Relaxed structures from a DFT study of TaCl5 adsorbed on 4H-SiC(0001), with one H on each top Si atom

They can include metastable forms and reference structures, such as a clean host or a free molecule. Learned potentials proposed many of the starting structures, and made any amorphous part.

A slab (C48Cl5H24Si48Ta), relaxed in r2SCAN+rVV10 with the first 36 atoms held:
126
Lattice="10.6518 0 0 -5.3259 9.2248 0 0 0 32" pbc="T T F"
H 0 0 5
H 5.326 0 5
H 2.663 1.537 5
H 7.989 1.537 5
H 0 3.075 5
H 5.326 3.075 5
H -2.663 4.612 5
H 2.663 4.612 5
H 0 6.15 5
H 5.326 6.15 5
H -2.663 7.687 5
H 2.663 7.687 5
C 0 0 6.098
C 5.326 0 6.098
C 2.663 1.537 6.098
C 7.989 1.537 6.098
C 0 3.075 6.098
C 5.326 3.075 6.098
C -2.663 4.612 6.098
C 2.663 4.612 6.098
C 0 6.15 6.098
C 5.326 6.15 6.098
C -2.663 7.687 6.098
C 2.663 7.687 6.098
Si 3.551 0 6.729
Si 8.877 0 6.729
Si 0.888 1.537 6.729
Si 6.213 1.537 6.729
Si -1.775 3.075 6.729
Si 3.551 3.075 6.729
Si 0.888 4.612 6.729
Si 6.213 4.612 6.729
Si -1.775 6.15 6.729
Si 3.551 6.15 6.729
Si -4.438 7.687 6.729
Si 0.888 7.687 6.729
C 3.551 0 8.617
C 8.877 0 8.617
C 0.888 1.537 8.617
C 6.214 1.537 8.617
C -1.775 3.075 8.617
C 3.551 3.075 8.617
C 0.888 4.612 8.617
C 6.213 4.612 8.617
C -1.775 6.15 8.617
C 3.551 6.15 8.617
C -4.438 7.687 8.617
C 0.888 7.687 8.617
Si 0 0 9.246
Si 5.326 0 9.246
Si 2.663 1.537 9.246
Si 7.989 1.537 9.246
Si 0 3.075 9.246
Si 5.326 3.075 9.246
Si -2.663 4.612 9.246
Si 2.663 4.612 9.246
Si 0 6.15 9.245
Si 5.326 6.15 9.246
Si -2.663 7.687 9.246
Si 2.663 7.687 9.246
C 0 0 11.129
C 5.326 0 11.129
C 2.663 1.537 11.129
C 7.989 1.537 11.13
C 0 3.075 11.129
C 5.326 3.075 11.129
C -2.663 4.612 11.129
C 2.663 4.612 11.129
C 0 6.15 11.129
C 5.326 6.15 11.13
C -2.663 7.687 11.129
C 2.663 7.687 11.129
Si 1.776 0 11.764
Si 7.101 0 11.764
Si -0.887 1.537 11.764
Si 4.438 1.538 11.763
Si 1.776 3.075 11.763
Si 7.101 3.075 11.764
Si -0.888 4.613 11.763
Si 4.438 4.612 11.764
Si -3.551 6.15 11.764
Si 1.775 6.15 11.764
Si -0.888 7.687 11.763
Si 4.438 7.687 11.764
C 1.776 0 13.655
C 7.101 0 13.657
C -0.887 1.538 13.657
C 4.438 1.538 13.655
C 1.776 3.075 13.655
C 7.101 3.075 13.657
C -0.888 4.613 13.655
C 4.438 4.612 13.657
C -3.55 6.149 13.657
C 1.775 6.149 13.655
C -0.888 7.687 13.655
C 4.439 7.687 13.656
Si 0.001 -0.001 14.273
Si 5.324 0 14.27
Si 2.662 1.538 14.273
Si 7.989 1.537 14.271
Si 0.001 3.077 14.27
Si 5.326 3.075 14.274
Si -2.663 4.612 14.274
Si 2.663 4.613 14.273
Si 5.326 6.149 14.274
Si 0 6.15 14.273
Si -2.663 7.687 14.273
Si 2.663 7.686 14.273
H 5.316 0.002 15.759
H 2.661 1.538 15.764
H 7.989 1.537 15.764
H 0.004 3.084 15.759
H 5.327 3.072 15.765
H -2.661 4.611 15.765
H 2.662 4.613 15.764
H 5.328 6.146 15.764
H 0.001 6.152 15.764
H -2.663 7.688 15.764
H 2.662 7.683 15.762
H -5.322 9.224 15.762
Cl 1.442 8.919 18.339
Cl -0.474 1.679 18.353
Cl 4.439 7.692 18.362
Ta 8.707 0.277 19.36
Cl 7.645 2.096 20.328
Cl 3.857 8.665 21.41

A slab (C48Cl5H24Si48Ta), relaxed in r2SCAN+rVV10 with the first 36 atoms held:
126
Lattice="10.6518 0 0 -5.3259 9.2248 0 0 0 32" pbc="T T F"
H 0 0 5
H 5.326 0 5
H 2.663 1.537 5
H 7.989 1.537 5
H 0 3.075 5
H 5.326 3.075 5
H -2.663 4.612 5
H 2.663 4.612 5
H 0 6.15 5
H 5.326 6.15 5
H -2.663 7.687 5
H 2.663 7.687 5
C 0 0 6.098
C 5.326 0 6.098
C 2.663 1.537 6.098
C 7.989 1.537 6.098
C 0 3.075 6.098
C 5.326 3.075 6.098
C -2.663 4.612 6.098
C 2.663 4.612 6.098
C 0 6.15 6.098
C 5.326 6.15 6.098
C -2.663 7.687 6.098
C 2.663 7.687 6.098
Si 3.551 0 6.729
Si 8.877 0 6.729
Si 0.888 1.537 6.729
Si 6.213 1.537 6.729
Si -1.775 3.075 6.729
Si 3.551 3.075 6.729
Si 0.888 4.612 6.729
Si 6.213 4.612 6.729
Si -1.775 6.15 6.729
Si 3.551 6.15 6.729
Si -4.438 7.687 6.729
Si 0.888 7.687 6.729
C 3.551 0 8.617
C 8.877 0 8.617
C 0.888 1.537 8.617
C 6.214 1.537 8.617
C -1.775 3.075 8.617
C 3.551 3.075 8.617
C 0.888 4.612 8.617
C 6.214 4.612 8.617
C -1.775 6.15 8.617
C 3.551 6.15 8.617
C -4.438 7.687 8.617
C 0.888 7.687 8.617
Si 0 0 9.246
Si 5.326 0 9.246
Si 2.663 1.537 9.246
Si 7.989 1.537 9.246
Si 0 3.075 9.246
Si 5.326 3.075 9.246
Si -2.663 4.612 9.246
Si 2.663 4.612 9.246
Si 0 6.15 9.246
Si 5.326 6.15 9.246
Si -2.663 7.687 9.246
Si 2.663 7.687 9.246
C 0 0 11.129
C 5.326 0 11.129
C 2.664 1.537 11.129
C 7.989 1.537 11.129
C 0 3.075 11.129
C 5.326 3.075 11.129
C -2.663 4.612 11.129
C 2.664 4.612 11.129
C 0 6.15 11.129
C 5.326 6.15 11.129
C -2.663 7.687 11.129
C 2.664 7.687 11.13
Si 1.775 0 11.763
Si 7.102 0 11.764
Si -0.887 1.537 11.764
Si 4.439 1.537 11.764
Si 1.776 3.075 11.763
Si 7.102 3.074 11.764
Si -0.887 4.612 11.763
Si 4.439 4.612 11.763
Si -3.55 6.15 11.763
Si 1.776 6.15 11.764
Si -0.887 7.687 11.763
Si 4.439 7.687 11.765
C 1.775 0.001 13.655
C 7.101 -0.001 13.656
C -0.887 1.537 13.656
C 4.439 1.537 13.657
C 1.776 3.075 13.655
C 7.102 3.074 13.655
C -0.887 4.612 13.656
C 4.44 4.612 13.655
C 1.776 6.15 13.656
C -3.55 6.15 13.655
C -0.887 7.687 13.656
C 4.439 7.687 13.658
Si 0.001 0.001 14.274
Si 5.327 -0.001 14.274
Si 2.663 1.538 14.273
Si 7.989 1.537 14.274
Si 0.001 3.074 14.273
Si 5.327 3.075 14.274
Si -2.663 4.611 14.272
Si 2.665 4.612 14.27
Si 0 6.149 14.271
Si 5.327 6.15 14.273
Si -2.663 7.688 14.27
Si 2.663 7.687 14.274
H 0.002 0.002 15.765
H 2.66 1.539 15.764
H 7.987 1.534 15.763
H 0.004 3.073 15.762
H 5.329 3.076 15.764
H 2.672 4.612 15.759
H 7.987 4.609 15.761
H 5.33 6.148 15.764
H -0.002 6.151 15.763
H -2.664 7.696 15.759
H 2.661 7.685 15.765
H 0 9.221 15.765
Cl -1.743 3.043 18.369
Cl 1.19 4.416 18.361
Cl -2.313 6.232 18.356
Ta -0.782 4.903 19.372
Cl 0.186 6.771 20.346
Cl -1.235 4.047 21.419

A slab (C48Cl5H24Si48Ta), relaxed in r2SCAN+rVV10 with the first 36 atoms held:
126
Lattice="10.6518 0 0 -5.3259 9.2248 0 0 0 32" pbc="T T F"
H 0 0 5
H 5.326 0 5
H 2.663 1.537 5
H 7.989 1.537 5
H 0 3.075 5
H 5.326 3.075 5
H -2.663 4.612 5
H 2.663 4.612 5
H 0 6.15 5
H 5.326 6.15 5
H -2.663 7.687 5
H 2.663 7.687 5
C 0 0 6.098
C 5.326 0 6.098
C 2.663 1.537 6.098
C 7.989 1.537 6.098
C 0 3.075 6.098
C 5.326 3.075 6.098
C -2.663 4.612 6.098
C 2.663 4.612 6.098
C 0 6.15 6.098
C 5.326 6.15 6.098
C -2.663 7.687 6.098
C 2.663 7.687 6.098
Si 3.551 0 6.729
Si 8.877 0 6.729
Si 0.888 1.537 6.729
Si 6.213 1.537 6.729
Si -1.775 3.075 6.729
Si 3.551 3.075 6.729
Si 0.888 4.612 6.729
Si 6.213 4.612 6.729
Si -1.775 6.15 6.729
Si 3.551 6.15 6.729
Si -4.438 7.687 6.729
Si 0.888 7.687 6.729
C 3.551 0 8.617
C 8.877 0 8.617
C 0.888 1.537 8.617
C 6.214 1.537 8.617
C -1.775 3.075 8.617
C 3.551 3.075 8.617
C 0.888 4.612 8.617
C 6.214 4.612 8.617
C 3.551 6.15 8.617
C -1.775 6.15 8.617
C -4.438 7.687 8.617
C 0.888 7.687 8.617
Si 0 0 9.245
Si 5.326 0 9.246
Si 2.663 1.537 9.246
Si 7.989 1.537 9.245
Si 0 3.075 9.245
Si 5.326 3.075 9.246
Si -2.663 4.612 9.245
Si 2.663 4.612 9.246
Si 5.326 6.15 9.246
Si 0 6.15 9.246
Si -2.663 7.687 9.246
Si 2.663 7.687 9.246
C 0.001 0 11.129
C 5.326 0 11.13
C 2.663 1.538 11.13
C 7.989 1.537 11.128
C 0 3.075 11.129
C 5.326 3.075 11.129
C -2.663 4.613 11.129
C 2.663 4.613 11.129
C 0 6.15 11.13
C 5.326 6.15 11.129
C -2.662 7.688 11.129
C 2.663 7.687 11.129
Si 1.776 0 11.764
Si 7.101 0 11.764
Si -0.887 1.537 11.762
Si 4.439 1.538 11.764
Si 1.776 3.075 11.764
Si 7.101 3.075 11.762
Si -0.887 4.612 11.763
Si 4.438 4.613 11.764
Si -3.551 6.15 11.763
Si 1.776 6.15 11.764
Si -0.887 7.688 11.765
Si 4.438 7.688 11.763
C 1.776 0 13.657
C 7.102 0 13.656
C -0.886 1.537 13.653
C 4.439 1.538 13.657
C 1.776 3.075 13.656
C 7.101 3.075 13.654
C -0.888 4.612 13.656
C 4.438 4.613 13.655
C -3.551 6.15 13.655
C 1.776 6.15 13.657
C -0.887 7.688 13.658
C 4.438 7.688 13.655
Si 0 0 14.273
Si 5.327 0.001 14.273
Si 2.663 1.538 14.274
Si 7.991 1.538 14.269
Si 0.001 3.074 14.27
Si 5.326 3.076 14.273
Si 2.664 4.612 14.274
Si 7.988 4.612 14.27
Si 0 6.149 14.273
Si 5.325 6.151 14.273
Si -2.663 7.686 14.275
Si 2.664 7.688 14.274
H 5.328 0.002 15.764
H 10.649 0.002 15.764
H 2.664 1.539 15.764
H 7.998 1.54 15.759
H 0.001 3.069 15.76
H 5.327 3.078 15.763
H 2.664 4.612 15.765
H 7.983 4.612 15.758
H -0.001 6.148 15.765
H 5.322 6.154 15.761
H -2.664 7.683 15.766
H 2.664 7.69 15.764
Cl 6.482 1.809 18.437
Cl -1.167 4.385 18.387
Cl 6.313 5.042 18.433
Ta 7.69 3.458 19.422
Cl 9.077 1.862 20.374
Cl 7.089 4.191 21.478

A slab (C48Cl5H24Si48Ta), relaxed in r2SCAN+rVV10 with the first 36 atoms held:
126
Lattice="10.6518 0 0 -5.3259 9.2248 0 0 0 32" pbc="T T F"
H 0 0 5
H 5.326 0 5
H 2.663 1.537 5
H 7.989 1.537 5
H 0 3.075 5
H 5.326 3.075 5
H -2.663 4.612 5
H 2.663 4.612 5
H 0 6.15 5
H 5.326 6.15 5
H -2.663 7.687 5
H 2.663 7.687 5
C 0 0 6.098
C 5.326 0 6.098
C 2.663 1.537 6.098
C 7.989 1.537 6.098
C 0 3.075 6.098
C 5.326 3.075 6.098
C -2.663 4.612 6.098
C 2.663 4.612 6.098
C 0 6.15 6.098
C 5.326 6.15 6.098
C -2.663 7.687 6.098
C 2.663 7.687 6.098
Si 3.551 0 6.729
Si 8.877 0 6.729
Si 0.888 1.537 6.729
Si 6.213 1.537 6.729
Si -1.775 3.075 6.729
Si 3.551 3.075 6.729
Si 0.888 4.612 6.729
Si 6.213 4.612 6.729
Si -1.775 6.15 6.729
Si 3.551 6.15 6.729
Si -4.438 7.687 6.729
Si 0.888 7.687 6.729
C 3.551 0 8.617
C 8.877 0 8.617
C 0.888 1.537 8.617
C 6.214 1.537 8.617
C -1.775 3.075 8.617
C 3.551 3.075 8.617
C 0.888 4.612 8.617
C 6.214 4.612 8.617
C -1.775 6.15 8.617
C 3.551 6.15 8.617
C -4.438 7.687 8.617
C 0.888 7.687 8.617
Si 0 0 9.246
Si 5.326 0 9.246
Si 2.663 1.537 9.246
Si 7.989 1.537 9.245
Si 0 3.075 9.246
Si 5.326 3.075 9.246
Si -2.663 4.612 9.246
Si 2.663 4.612 9.246
Si 0 6.15 9.246
Si 5.326 6.15 9.246
Si -2.663 7.687 9.246
Si 2.663 7.687 9.246
C 0 0 11.13
C 5.326 0 11.129
C 2.663 1.537 11.13
C 7.989 1.538 11.129
C 0 3.075 11.129
C 5.326 3.075 11.129
C -2.663 4.612 11.129
C 2.663 4.612 11.129
C 0 6.15 11.129
C 5.326 6.15 11.13
C -2.663 7.687 11.13
C 2.663 7.687 11.129
Si 1.775 0 11.765
Si 7.102 0 11.763
Si -0.888 1.537 11.763
Si 4.439 1.537 11.764
Si 1.775 3.075 11.764
Si 7.102 3.075 11.764
Si -0.888 4.612 11.763
Si 4.439 4.612 11.764
Si -3.55 6.15 11.765
Si 1.776 6.15 11.764
Si -0.888 7.687 11.764
Si 4.439 7.687 11.765
C 1.776 0 13.658
C 7.102 0 13.655
C -0.888 1.537 13.655
C 4.439 1.537 13.656
C 1.775 3.075 13.656
C 7.101 3.075 13.656
C -0.888 4.612 13.655
C 4.439 4.612 13.655
C 1.776 6.15 13.656
C -3.55 6.15 13.657
C -0.887 7.686 13.655
C 4.439 7.687 13.657
Si 0 0 14.275
Si 2.663 1.538 14.272
Si 7.989 1.537 14.273
Si -0.001 3.074 14.27
Si 5.326 3.075 14.272
Si -2.663 4.612 14.273
Si 2.664 4.613 14.271
Si 0 6.149 14.273
Si 5.326 6.15 14.274
Si -2.662 7.688 14.275
Si 2.663 7.687 14.273
Si 0.001 9.223 14.27
H 10.649 0.003 15.765
H 2.665 1.542 15.762
H 7.987 1.536 15.764
H -0.008 3.072 15.759
H 5.325 3.078 15.763
H -2.661 4.611 15.764
H 2.667 4.614 15.762
H 0.001 6.147 15.764
H 5.325 6.149 15.765
H -2.659 7.688 15.766
H 2.662 7.688 15.764
H 0.004 9.216 15.759
Cl 4.76 1.283 18.374
Cl 1.401 3.352 18.382
Cl 1.733 0.127 18.47
Ta 2.848 1.936 19.404
Cl 3.969 3.751 20.312
Cl 2.378 1.168 21.482
